[r2SCAN's bands fitted to HSE06's (with spin-orbit coupling)] K2InGaSn4 [Cc, No. 9], temperature: 900, bands: hse06, carriers: electrons, doping: 19: band gap used in the calculation (HSE06 with spin-orbit coupling) = 0.81 eV
[r2SCAN's bands fitted to HSE06's (with spin-orbit coupling)] CuTeSeBr [P21/c], temperature: 600, bands: hse06, carriers: holes, doping: 19: band gap used in the calculation (HSE06 with spin-orbit coupling) = 1.75 eV
[r2SCAN's bands fitted to HSE06's (with spin-orbit coupling)] HgAs2 [Pna21], temperature: 600, bands: hse06, carriers: electrons, doping: 19: band gap used in the calculation (HSE06 with spin-orbit coupling) = 0.93 eV
[r2SCAN's bands fitted to HSE06's (with spin-orbit coupling)] Ag4CdSi2Te7 [C2, No. 5], temperature: 600, bands: hse06, carriers: holes, doping: 19: band gap used in the calculation (HSE06 with spin-orbit coupling) = 0.98 eV
[r2SCAN's bands fitted to HSE06's (with spin-orbit coupling)] SbAsTe3 [C2/m, No. 12], temperature: 600, bands: hse06, carriers: electrons, doping: 19: band gap used in the calculation (HSE06 with spin-orbit coupling) = 0.35 eV
[r2SCAN's bands fitted to HSE06's (with spin-orbit coupling)] Ce2CdN2Se2 [P42/nmc, No. 137]: band gap used in the calculation (HSE06 with spin-orbit coupling) = 1.74 eV
[r2SCAN's bands fitted to HSE06's (with spin-orbit coupling)] Cu6HfTaTe7I [R3m, No. 160], temperature: 300, bands: hse06, carriers: electrons, doping: 19: band gap used in the calculation (HSE06 with spin-orbit coupling) = 1.79 eV
[r2SCAN's bands fitted to HSE06's (with spin-orbit coupling)] Sr4Bi2Te [I-42d, No. 122], temperature: 600, bands: hse06, carriers: electrons, doping: 19: band gap used in the calculation (HSE06 with spin-orbit coupling) = 0.97 eV
[r2SCAN's bands fitted to HSE06's (with spin-orbit coupling)] Ag2ZnO2 [P41212, No. 92], temperature: 900, bands: hse06, carriers: electrons, doping: 19: band gap used in the calculation (HSE06 with spin-orbit coupling) = 1.29 eV
[r2SCAN's bands fitted to HSE06's (with spin-orbit coupling)] In16O17 [Amm2, No. 38]: band gap used in the calculation (HSE06 with spin-orbit coupling) = 1.10 eV
[r2SCAN's bands fitted to HSE06's (with spin-orbit coupling)] Cd2SbAs [Pca21, No. 29], temperature: 600, bands: hse06, carriers: electrons, doping: 19: band gap used in the calculation (HSE06 with spin-orbit coupling) = 0.54 eV
[r2SCAN's bands fitted to HSE06's (with spin-orbit coupling)] AuSbTe [C2/c, No. 15], temperature: 600, bands: hse06, carriers: electrons, doping: 19: band gap used in the calculation (HSE06 with spin-orbit coupling) = 0.40 eV
[r2SCAN's bands fitted to HSE06's (with spin-orbit coupling)] GeSbTe [P3m1, No. 156], temperature: 900, bands: hse06, carriers: electrons, doping: 19: band gap used in the calculation (HSE06 with spin-orbit coupling) = 0.08 eV
[r2SCAN's bands fitted to HSE06's (with spin-orbit coupling)] BaCdSnP2 [R-3m], temperature: 600, bands: hse06, carriers: holes, doping: 19: band gap used in the calculation (HSE06 with spin-orbit coupling) = 0.46 eV
[r2SCAN's bands fitted to HSE06's (with spin-orbit coupling)] CuGaSnTe4 [I-4, No. 82], temperature: 600, bands: hse06, carriers: electrons, doping: 19: band gap used in the calculation (HSE06 with spin-orbit coupling) = 0.83 eV
[r2SCAN's bands fitted to HSE06's (with spin-orbit coupling)] Cu2TiTe3 [Imm2, No. 44], temperature: 600, bands: hse06, carriers: holes, doping: 19: band gap used in the calculation (HSE06 with spin-orbit coupling) = 1.01 eV
[r2SCAN's bands fitted to HSE06's (with spin-orbit coupling)] Zn2Sn2As3P [C2, No. 5]: band gap used in the calculation (HSE06 with spin-orbit coupling) = 0.95 eV
[r2SCAN's bands fitted to HSE06's (with spin-orbit coupling)] SnGeTe2 [R3m, No. 160], temperature: 600, bands: hse06, carriers: electrons, doping: 19: band gap used in the calculation (HSE06 with spin-orbit coupling) = 0.46 eV
[r2SCAN's bands fitted to HSE06's (with spin-orbit coupling)] SrPt2As2 [Pbcn, No. 60], temperature: 600, bands: hse06, carriers: electrons, doping: 19: band gap used in the calculation (HSE06 with spin-orbit coupling) = 0.67 eV
[r2SCAN's bands fitted to HSE06's (with spin-orbit coupling)] Na2MgSi [P4/nmm, No. 129]: band gap used in the calculation (HSE06 with spin-orbit coupling) = 0.60 eV
[r2SCAN's bands fitted to HSE06's (with spin-orbit coupling)] Mo3Te2Se4 [C2/c, No. 15], temperature: 900, bands: hse06, carriers: electrons, doping: 19: band gap used in the calculation (HSE06 with spin-orbit coupling) = 1.30 eV
[r2SCAN's bands fitted to HSE06's (with spin-orbit coupling)] As2Te2Se [P21/c, No. 14], temperature: 600, bands: hse06, carriers: electrons, doping: 19: band gap used in the calculation (HSE06 with spin-orbit coupling) = 0.87 eV
[r2SCAN's bands fitted to HSE06's (with spin-orbit coupling)] CuAuO2 [P21/c], temperature: 600, bands: hse06, carriers: electrons, doping: 19: band gap used in the calculation (HSE06 with spin-orbit coupling) = 1.19 eV
[r2SCAN's bands fitted to HSE06's (with spin-orbit coupling)] PdSiSe [Pca21], temperature: 900, bands: hse06, carriers: holes, doping: 19: band gap used in the calculation (HSE06 with spin-orbit coupling) = 0.41 eV